Crystal	Symmetry	Case	Theory	Remark	Result
cubic Ge	Fd-3m	Ge primary knock-on atom (PKA), 144-atom cell, T = 0 K, struck atom bound to 4 Ge atoms, initial momentum tilted about 3° from [-1-1-1] and 69° from the direction of a bonding partner, Ge atom 4.2 Å forward along the recoil axis at a lateral offset of 2.1 Å	r2SCAN molecular dynamics	not checked against measurements; from the kinematics of one head-on collision with a free atom	minimum xenon ion kinetic energy to reach the recoil threshold for any stable defect 10.4 eV; electron beam energy threshold for any lasting displacement damage 253 keV
gas-phase dissociative electron attachment e⁻ + AlMe2(CF3) → AlMe2⁻ + CF3	-	-	r2SCAN-D4//ωB97X-D3(BJ)	not checked against measurements	thermochemical reaction threshold ΔE(0 K) 2.54 eV
indium zinc oxide (amorphous, 1 In per 2 Zn)	-	nearest metal to an H on metal at an O vacancy holding one H (charge +1)	LAK ΔSCF on r2SCAN geometries	not checked against measurements; a learned potential made the glass; without the cell's charged background, about 0.2 eV higher per unit of positive charge; some sites include a lasting rearrangement of the glass	average Zn 2p chemical shift at 5 zinc sites from the mean zinc binding energy in the defect-free film 0.24 eV; min. ΔBE(Zn 2p) (5 Zn sites, vs. mean Zn BE of the defect-free film) -0.04 eV; XPS binding-energy shift of Zn 2p from the zinc average in the defect-free film (highest value among 5 sites where the probed atom is Zn) 0.49 eV
aqueous cleavage of the Si-O bond of Si(OSiH3)2(CH3)-OSiH3 (a cluster model of a low-k organosilicate) by HF with acetic acid	-	extra explicit H2O: 3, etchant: 1 mol/L, preassociated, mechanism: associative	ωB97M-V/C-PCM//B3LYP-D4	this method missed its lab check	Δ‡G at 25 °C (greatest increase from the reactants or any preceding local minimum) 82.1 kJ/mol; log10(k_Eyring/s⁻¹) per bond at 25 °C with 1 mol/L pre-associated etchant -1.6
hexagonal AlN	P6_3mc	wurtzite phase, under pure shear stress on the (11-22) plane in the [-1-123] direction	DFT-PBEsol	not checked against measurements	critical engineering shear strain at the stress peak 22.9 %
InP:Si (F-43m, N_Si = 7.3×10²⁰ cm⁻³, 3.7% of In sites)	-	neutral dopants in a periodic supercell, lattice constants fixed at the undoped r2SCAN+rVV10 values, without SOC	LAK on r2SCAN geometries	not checked against measurements	n/N_D 1
tetragonal MgPPt5	P4/mmm	geometry optimized at the r²SCAN level	r2SCAN+SOC	-	average carrier speed at the Fermi level 5.29 ×10⁵ m/s
ion-pair production in the gas phase (e + SnFBr3 → SnFBr2⁺ + Br⁻ + e)	-	-	ωB97M-V//ωB97X-D3(BJ)	not checked against measurements	thermochemical reaction threshold ΔE(0 K) 8.37 eV
alpha-quartz SiO2	P3221	Re on Si's site, net spin 1 μB at charge +2 and 2 μB at charge +1	DD-r2SCAN	such values missed their lab check	lattice relaxation energy in charge state +2, starting from the relaxed structure of charge state +1 1.36 eV; Huang–Rhys factor S for relaxation in charge state +2 from the geometry of charge state +1 31; effective harmonic phonon energy of the q = +2 potential energy curve in the +2/+1 configuration coordinate diagram 36 meV; lattice relaxation energy in charge state +1, starting from the relaxed structure of charge state +2 1.40 eV; Huang–Rhys factor S for relaxation in charge state +1 from the geometry of charge state +2 29; effective harmonic phonon energy of the q = +1 potential energy curve in the +2/+1 configuration coordinate diagram 40 meV
indium zinc oxide (amorphous, 5 In per 1 Zn)	-	Zn atom (bonded to 4 O; 3.63 Å from the defect) at an O vacancy (charge +2; the missing O was bonded to 4 In and 1 Zn; nearest metals Zn at 2.2 Å, In at 2.5 Å, In at 2.6 Å, In at 2.7 Å and In at 2.8 Å)	DFT-r2SCAN	not checked against measurements; a learned potential made the glass; without the cell's charged background, about 0.2 eV higher per unit of positive charge; with the core hole its sign may differ	Zn 1s XPS binding energy shift (initial-state approximation) referenced to the mean of all Zn sites in the defect-free film 0.21 eV; ΔE_B(Zn 1s, initial state) with respect to the same site in the defect-free cell 0.37 eV
interstitial F in amorphous InGaZnO4 of low density (5.53 g/cm³)	-	charge -1, as a fluoride ion, with F bonded to Zn at 2.13 Å, In at 2.16 Å, In at 2.38 Å	DFT-r2SCAN	a learned potential made the glass	highest local vibrational mode frequency of the defect (harmonic, frozen host) 376 1/cm; net atomic charge of that F from Bader analysis -0.80 e
diamond cubic Si	Fd-3m	pair made of substitutional arsenic and substitutional boron, charge 0, C3v symmetry, atom: the defect's B, with 3 Si and 1 As as neighbours	DFT-r2SCAN	-	on-site force constant along the stiffest axis (all other atoms fixed) 13.3 eV/Å²; on-site force constant along the intermediate principal axis (all other atoms fixed) 13.1 eV/Å²; on-site force constant along the softest direction (all other atoms fixed) 9.12 eV/Å²
surface formed by adsorbing HF on bare GaAs(110) at an areal density of 2.2 nm⁻²	-	reaction HF(g) → HF(surface, split or whole), periodic surface cell, 1.35 nm² in area	RPA@PBEsol//r2SCAN+rVV10	r2SCAN+rVV10 missed its lab check on metals	mean energy of reaction for building up this coverage from zero -0.84 eV
gaseous MoMeF4⁺	-	singlet, cation of: tetrafluoro(methyl)molybdenum	ωB97X-D3(BJ)	a ground state's spin is unsure	ZPE correction 1.271 eV
a Si dangling bond (backed by three Si) near the interface of HfO2 on Si(001)	-	0.7 Å into the Si from interface 2, the lower (001) face of Si against HfO2, total charge +1, reaction: Si-H → bare Si + H in a nearby bond	DFT-HSE06	one path at one site in one model; a carrier stays in the bands, so the reacting atoms have another charge; this method missed its lab check	ΔE‡ (forward) 1.93 eV
CdTe	F-43m	slip by 1/6[11-2] on (111), in the glide set, under 2% tensile biaxial strain in the plane	LDA on r2SCAN geometries	not checked against measurements	unstable stacking-fault energy, relaxed only along the normal 557 mJ/m²; generalized stacking fault energy (GSFE) at the end of the slip path, relaxed only normal to the fault plane 19.2 mJ/m²